| Compound | Symmetry | Method | Result |
|---|---|---|---|
| ScBiGeO₅ | C2/c, no. 15 | r²SCAN | gap slope with pressure 21.9 meV/GPa; calculated gap slope with log volume -2.33 eV; calculated least direct gap slope with log volume -2.64 eV; hydrostatic bulk modulus 107 GPa |
| PtPdSr₆ | R3̄, no. 148 | r²SCAN | quadrupole coupling size (Pd) 21.1 MHz; highest NQR line (Pd) 6.33 MHz |